Simulation summary

According to DFT (r2SCAN), Cu2AuSiSe4 in #121 has a DOS-weighted average of E − EF over occupied Se 4p states of -3.68 eV.
At the r²SCAN+rVV10 level, Ba2La3S6 in #12 shows a DOS-weighted average of E − EF over occupied S 3p states of -3.95 eV.